Calculated properties

1. CoPt3Sn2Se12 (P2): r²SCAN+rVV10 density 7.40 g/cm^3, energy relative to competing phases 32 meV atom⁻¹, cohesive energy per atom 3.90 eV/atom, DOS(EF) 0.30 per eV per atom
2. YScH2Br4 (Pm): G₀W₀@r²SCAN calculated minimum direct gap minus fundamental gap from G0W0, excluding exciton binding 0.11 eV
3. Li2Ni3RhO6 (C2/m): r²SCAN+U formation energy from the elements -1.43 eV/atom
4. NaMnF4 (P21/c): r²SCAN+U density 3.32 g/cm^3, energy relative to competing phases -26 meV atom⁻¹